DFT results

| compound | space group | system | theory | result |
|---|---|---|---|---|
| InGaAl2O6 | R3 | neutral Al vacancy (site 2 of 2), 40-atom cell, from the pure elements | PET-OMat-S+D3(BJ) (machine-learned potential) | E_form 11.6 eV |
| Pb2ZrTiO6 (PZT 50/50) | Pmm2 | N(O) center (next to 2 Ti), 1/24 substitution | DFT (r2SCAN) | total spin magnetic moment of the cell 1 μB; maximum spin magnetic moment on a single atom 0.587 μB |